DFT results

At the GAM level, Ti2Ta3Si4 (space group P21/c) (on the lattice of Hf2Ta3Si4) shows a density of states N(E) averaged over approximately EF ± 0.4 eV of 0.457 states/eV per atom.

According to PBEsol, Sr3Zn6Ga3PbGe2 (space group Fmm2) has a density of states N(E) averaged over approximately EF ± 0.4 eV of 0.262 states/eV per atom.

According to AM05, V4Ru8Ga3Si (space group Pmmm) (-3% uniaxial strain along [010]) has a density of states N(E) averaged over approximately EF ± 0.4 eV of 0.553 states/eV per atom.

According to OFR2, Pt6TeSe7 (space group Cm) has a density of states N(E) averaged over approximately EF ± 0.4 eV of 0.342 states/eV per atom.

At the PBEsol level, ZnLa5S8 (space group I-4) shows a density of states N(E) averaged over approximately EF ± 0.4 eV of 0.262 states/eV per atom.

At the PBEsol level, NbCo6Cu5 (space group Cmmm) shows a density of states N(E) averaged over approximately EF ± 0.4 eV of 1.132 states/eV per atom, a spin polarisation in the vicinity of the Fermi level of -60.96 %, a VRH shear modulus G of 78.79 GPa, a polycrystalline Young's modulus (Hill) of 209.4 GPa, a maximum local spin moment of 1.282 Bohr magnetons and an isotropic Poisson ratio (VRH) of 0.329.

At the PBEsol level, RuCoPbO6 (space group P-31c) shows a density of states N(E) averaged over approximately EF ± 0.4 eV of 0.566 states/eV per atom, a spin polarisation in the vicinity of the Fermi level of 12.46 %, a maximum local spin moment of 0.647 Bohr magnetons and a ΔE vs. P312 order of -0.508 meV per atom.

At the HSE06 level, MnFePtPd (space group Imm2) (on the lattice of MnFePtNi) shows a density of states N(E) averaged over approximately EF ± 0.4 eV of 0.394 states/eV per atom and a maximum local spin moment of 4.322 Bohr magnetons.